According to hybrid DFT (HSE06), La on Si's site near the interface of amorphous La2O3 on amorphous SiO2 (2.7 Å into the amorphous SiO2 from interface 1, at a site bonded to 4 O) (remark: one site in one model; shallow levels aren't counted; includes a wider rearrangement of the stack) has a stable charge state across the a-La2O3 band gap of -1 e.